Calculations on polar orthorhombic (Pca21) HfO2 with La on 6.25% of the cation sites and compensating vacancies on 1.56% of the O sites (clamped to the polar phase's (111) plane at +1% biaxial strain, in its own lowest orientation, one quasi-random Hf30La2O63 cell) with LDA (remark: not checked against measurements) yield a shortest lattice parameter of the pseudocubic cell of 5.024 angstrom, an intermediate pseudocubic lattice parameter of 5.062 angstrom and a max(apc, bpc, cpc) of 5.229 angstrom.
Calculations on antipolar orthorhombic (Pbca) ZrO2 with Sr on 6.25% of the cation sites and compensating vacancies on 3.12% of the O sites (clamped to the polar phase's (001) plane at 0% biaxial strain, in its own lowest orientation, one quasi-random Zr30Sr2O62 cell) with LDA (remark: not checked against measurements) yield a shortest lattice parameter of the pseudocubic cell of 5.022 angstrom, an intermediate pseudocubic lattice parameter of 5.095 angstrom and a max(apc, bpc, cpc) of 5.233 angstrom.
Calculations on scandium and vanadium co-doped o-HfO2 (Pbcn), dopant contents 6.25% Sc and 6.25% V of cation sites (stress-free, one quasi-random Hf28Sc2V2O64 cell) with PBEsol (remark: not checked against measurements) yield a shortest lattice parameter of the pseudocubic cell of 4.877 angstrom, an intermediate pseudocubic lattice parameter of 5.166 angstrom and a max(apc, bpc, cpc) of 5.697 angstrom.
With LDA, we obtain for Pr-doped tetragonal (P42/nmc) HfO2 with Pr on 18.8% of cation sites and compensating vacancies on 4.69% of O sites (stress-free, one quasi-random Hf26Pr6O61 cell) (remark: not checked against measurements; the tetragonal cell is distorted, and is tetragonal only on average; nearer to cubic than to tetragonal) a shortest lattice parameter of the pseudocubic cell of 5.109 angstrom, an intermediate pseudocubic lattice parameter of 5.109 angstrom and a max(apc, bpc, cpc) of 5.119 angstrom.
With PBEsol, we obtain for antipolar orthorhombic (Pbca) ZrO2 with Sn on 6.25% of the cation sites (clamped to the polar phase's (001) plane at 0% biaxial strain, in its own lowest orientation, one quasi-random Zr30Sn2O64 cell) (remark: not checked against measurements) a shortest lattice parameter of the pseudocubic cell of 5.023 angstrom, an intermediate pseudocubic lattice parameter of 5.048 angstrom and a max(apc, bpc, cpc) of 5.263 angstrom.
Calculations on monoclinic (P21/c) HfO2 with Sn on 6.25% of the cation sites (clamped to the polar phase's (001) plane at 0% biaxial strain, in its own lowest orientation, one quasi-random Hf30Sn2O64 cell) with PBEsol (remark: not checked against measurements) yield a shortest lattice parameter of the pseudocubic cell of 5.017 angstrom, an intermediate pseudocubic lattice parameter of 5.234 angstrom and a max(apc, bpc, cpc) of 5.259 angstrom.
With r2SCAN+rVV10, we obtain for antipolar orthorhombic Pbca HfO2 with a gadolinium cation fraction of 12.5% and a compensating oxygen-vacancy concentration of 3.12% of O sites (clamped to the polar phase's (111) plane at -2% biaxial strain, in its own lowest orientation, one quasi-random Hf28Gd4O62 cell) (remark: not checked against measurements) a shortest lattice parameter of the pseudocubic cell of 5.048 angstrom, an intermediate pseudocubic lattice parameter of 5.092 angstrom and a max(apc, bpc, cpc) of 5.190 angstrom.
With LDA, we obtain for Pca2₁ HfO2 with 6.25% Gd on cation sites, compensated by vacancies on 1.56% of O sites (clamped to the polar phase's (001) plane at +1% biaxial strain, in its own lowest orientation, one quasi-random Hf30Gd2O63 cell) (remark: not checked against measurements) a shortest lattice parameter of the pseudocubic cell of 4.970 angstrom, an intermediate pseudocubic lattice parameter of 5.046 angstrom and a max(apc, bpc, cpc) of 5.251 angstrom.
With r2SCAN+rVV10, we obtain for monoclinic (P21/c) ZrO2 with Sc on 6.25% of the cation sites and W on 3.12% of the cation sites (stress-free, one quasi-random Zr29Sc2WO64 cell) (remark: not checked against measurements) a shortest lattice parameter of the pseudocubic cell of 5.117 angstrom, an intermediate pseudocubic lattice parameter of 5.219 angstrom and a max(apc, bpc, cpc) of 5.282 angstrom.
Calculations on HfO2 in the antipolar Pbca structure, dual-substituted on the cation sublattice with 6.25% Ba and 6.25% W (stress-free, one quasi-random Hf28Ba2W2O64 cell) with r2SCAN+rVV10 (remark: not checked against measurements) yield a shortest lattice parameter of the pseudocubic cell of 5.048 angstrom, an intermediate pseudocubic lattice parameter of 5.099 angstrom and a max(apc, bpc, cpc) of 5.243 angstrom.
With r2SCAN+rVV10, we obtain for tetragonal P42/nmc Hf0.5Zr0.5O2 co-doped with Gd on 12.5% of cation sites and F on 6.25% of anion sites (stress-free, one quasi-random Hf14Zr14Gd4O60F4 cell) (remark: not checked against measurements) a shortest lattice parameter of the pseudocubic cell of 5.119 angstrom, an intermediate pseudocubic lattice parameter of 5.134 angstrom and a max(apc, bpc, cpc) of 5.204 angstrom.
Calculations on tetragonal (P42/nmc) Hf0.5Zr0.5O2 with Ba on 6.25% of the cation sites and compensating vacancies on 3.12% of the O sites (clamped to the polar phase's (001) plane at 0% biaxial strain, in its own lowest orientation, one quasi-random Hf15Zr15Ba2O62 cell) with LDA (remark: not checked against measurements; the tetragonal cell is distorted, and is tetragonal only on average) yield a shortest lattice parameter of the pseudocubic cell of 4.992 angstrom, an intermediate pseudocubic lattice parameter of 5.071 angstrom and a max(apc, bpc, cpc) of 5.240 angstrom.